Calculations on orthorhombic V₃Mo₂Ru in Cmmm, No. 65 with r2SCAN yield an average V Bader charge of 0.81 e, an average Mo Bader charge of -0.56 e and an average Ru Bader charge of -1.32 e.

Calculations on trigonal ScPd₂Ga₂Sn in P3̄m1, No. 164 with r2SCAN yield a bulk resistivity times mean free path along the axis where the product is largest of 13.5 ×10⁻¹⁶ Ω m².

With r2SCAN, we obtain for tetragonal Y₂Ir₄CuGa₃ in P4̄m2, No. 115 a bulk resistivity times mean free path along the axis where the product is largest of 43.4 ×10⁻¹⁶ Ω m².

Calculations on tetragonal BaBiSe₂F in P4/nmm, No. 129 with r2SCAN+rVV10 yield a Bi–Se nearest-neighbor distance of 2.61 Å and a Ba–F nearest-neighbor distance of 2.63 Å.

Calculations on tetragonal PdAg₂Au in P4/mmm, No. 123 with r2SCAN yield a heat of formation of -0.12 eV atom⁻¹.

Calculations on triclinic Na₂CuAuF₈ in P1̄, No. 2 with HSE06 yield a calculated electronic band gap of 3.39 eV.

With r2SCAN, we obtain for the 121Sb Mössbauer resonance in tetragonal HoNiSb₂ in P4/nmm, No. 129 a mean IS (vs. InSb) of 0.17 mm/s.

Calculations on MgPd9Ga2 in P4/mmm with r2SCAN yield a bulk modulus of 164 GPa.

With r2SCAN, we obtain for LiSrPd in P4/nmm a η_Q(Pd) of 0.00, a modulus of the palladium nuclear quadrupole coupling e²Qq/h of 89.8 MHz and a Pd NQR frequency ν_NQR (highest line) of 26.9 MHz.

With r2SCAN+rVV10 shifted to the HSE06 gap, we obtain for Na2GaAlTe4 in I-4 a refractive index n (λ → ∞) of 2.45, an optical permittivity ε_opt of 6.02, a RI at 589 nm of 2.68, a zero-frequency electronic birefringence Δn(0) of 0.092, a birefringence Δn at 589 nm of 0.074 and an E_onset (direct absorption, α = 1/μm) of 2.86 eV.

With r2SCAN+U, we obtain for trigonal Ba₃Fe₂HfO₈ in P3̄m1, No. 164 a Fe spin moment magnitude (with SOC) of 3.63 μ_B.

With r2SCAN, we obtain for tetragonal BaNi₂AsP in I4mm, No. 107 a Ba 5p orbital occupancy per atom of 6.0, a centroid of the occupied Ba 5p PDOS (E_F = 0) of -13.85 eV, a Ni 3d orbital occupancy per atom of 8.9, a centroid of the occupied Ni 3d PDOS (E_F = 0) of -2.35 eV, an As 4s orbital occupancy per atom of 1.7 and a centroid of the occupied As 4s PDOS (E_F = 0) of -11.58 eV.